Computed values

nitrogen vacancy near the SiO₂/GaN(11̄00) interface, z = 0.5 Å into GaN, with z = 0 at interface 1, site surrounded by 3 Ga and 1 Si nearest neighbours by HISS (remark: one site in one model; a metastable level in HSE06; the defect moves or rebonds away from this site; includes a wider rearrangement of the stack; the same calculation in HSE06 missed its lab check) => defect transition level (+3/+2) above E_V of GaN 2.54 eV
V_O + H near the Al₂O₃/GaN(0001) interface, interface 2 between GaN (N face, (0001̄)) and amorphous Al₂O₃, 1.1 Å into the Al₂O₃ by r2SCAN (remark: one site in one model; one charge is only metastable; the passivant doesn't stay bonded at the defect; includes a wider rearrangement of the stack; its depth differs with its charge; the same calculation in HSE06 missed its lab check) => defect transition level (+2/+1) above E_V of GaN -0.06 eV, defect transition level (+1/0) above E_V of GaN 3.00 eV, defect transition level (+1/-1) above E_V of GaN 2.81 eV, defect transition level (0/-1) above E_V of GaN 2.63 eV
nitrogen vacancy near the Si₃N₄/GaN(11̄00) interface, 1.6 Å from the interface 2 plane, in GaN, coordinated to 4 Ga by HISS (remark: one site in one model; the same calculation in HSE06 missed its lab check) => defect transition level (+1/0) above E_V of GaN 3.38 eV, defect transition level (0/-1) above E_V of GaN 3.38 eV
Ga vacancy near the interface of an Al₂SiO₅ layer on a GaN(0001) substrate, GaN side of interface 1, the Ga-face (0001) of GaN facing Al₂SiO₅, 6.1 Å in, 4 N neighbours by HSE06 (remark: one site in one model; a metastable level; the defect moves or rebonds away from this site; a broken-symmetry spin state; this method missed its lab check) => defect transition level (+2/+1) above E_V of GaN 0.97 eV, E_C − E_t (+2/+1, GaN) 2.24 eV, thermodynamic charge-state transition energy (+2/+1) measured from the valence band top of amorphous Al₂SiO₅ 1.75 eV, E_CBM(a-Al₂SiO₅) − ε(+2/+1) 3.96 eV